DFT results

one N2 molecule on free-standing pristine hexagonal bilayer SiO2 was studied in transition-state theory on r2SCAN+rVV10 (remark: not checked against measurements; rough, by a factor of ten or more; no tunnelling), where its log10 of the rate of crossing the barrier through the sheet in s⁻¹ (per opening, from the gas at 1 bar, 25 °C) equals -7.5, its log10 of the prefactor for crossing the barrier through the sheet in s⁻¹ (per opening, from the gas at 1 bar, 25 °C) equals 4.0, its log10 of the rate of crossing the barrier through the sheet in s⁻¹ (per opening, from the gas at 1 bar, 400 °C) equals -0.5 and its log10 of the prefactor for crossing the barrier through the sheet in s⁻¹ (per opening, from the gas at 1 bar, 400 °C) equals 4.6. one NH3 molecule on free-standing graphene with a six-atom hole (one ring) whose 6 rim atoms are replaced by O was studied in transition-state theory on r2SCAN+rVV10 (remark: not checked against measurements; rough, by a factor of ten or more; no tunnelling), where its log10 of the rate of crossing the barrier through the sheet in s⁻¹ (per opening, from the gas at 1 bar, 25 °C) equals 0.1, its log10 of the prefactor for crossing the barrier through the sheet in s⁻¹ (per opening, from the gas at 1 bar, 25 °C) equals 3.8, its log10 of the rate of crossing the barrier through the sheet in s⁻¹ (per opening, from the gas at 1 bar, 400 °C) equals 3.2 and its log10 of the prefactor for crossing the barrier through the sheet in s⁻¹ (per opening, from the gas at 1 bar, 400 °C) equals 4.8. one Ar atom on free-standing graphene with a ten-atom hole (two fused rings) whose 8 rim atoms each carry one H was studied in transition-state theory on r2SCAN+rVV10 (remark: not checked against measurements; rough, by a factor of ten or more; no tunnelling), where its log10 of the rate of crossing the barrier through the sheet in s⁻¹ (per opening, from the gas at 1 bar, 25 °C) equals 1.6, its log10 of the prefactor for crossing the barrier through the sheet in s⁻¹ (per opening, from the gas at 1 bar, 25 °C) equals 6.2, its log10 of the rate of crossing the barrier through the sheet in s⁻¹ (per opening, from the gas at 1 bar, 400 °C) equals 4.4 and its log10 of the prefactor for crossing the barrier through the sheet in s⁻¹ (per opening, from the gas at 1 bar, 400 °C) equals 6.4. one Cl2 molecule on free-standing monolayer h-BN with a ten-atom hole (two fused rings) whose 8 rim atoms each carry one H (the relaxed defect's two sides differ, and one is called the upper) was studied in transition-state theory on r2SCAN+rVV10 (remark: not checked against measurements; the molecule can also react with the sheet; rough, by a factor of ten or more; no tunnelling), where its log10 of the rate of crossing the barrier through the sheet in s⁻¹ (per opening, from the gas at 1 bar, 25 °C) equals 2.0, its log10 of the prefactor for crossing the barrier through the sheet in s⁻¹ (per opening, from the gas at 1 bar, 25 °C) equals 4.5, its log10 of the rate of crossing the barrier through the sheet in s⁻¹ (per opening, from the gas at 1 bar, 400 °C) equals 3.9 and its log10 of the prefactor for crossing the barrier through the sheet in s⁻¹ (per opening, from the gas at 1 bar, 400 °C) equals 5.0. Within transition-state theory on r2SCAN+rVV10, one He atom on free-standing monolayer h-BN with a ten-atom hole (two fused rings) whose 8 rim atoms each carry one H (the relaxed defect's two sides differ, and one is called the upper) (remark: not checked against measurements; rough, by a factor of ten or more; no tunnelling) is found to have a log10 of the rate of crossing the barrier through the sheet in s⁻¹ (per opening, from the gas at 1 bar, 25 °C) of 6.5, a log10 of the prefactor for crossing the barrier through the sheet in s⁻¹ (per opening, from the gas at 1 bar, 25 °C) of 7.5, a log10 of the rate of crossing the barrier through the sheet in s⁻¹ (per opening, from the gas at 1 bar, 400 °C) of 7.3 and a log10 of the prefactor for crossing the barrier through the sheet in s⁻¹ (per opening, from the gas at 1 bar, 400 °C) of 7.7.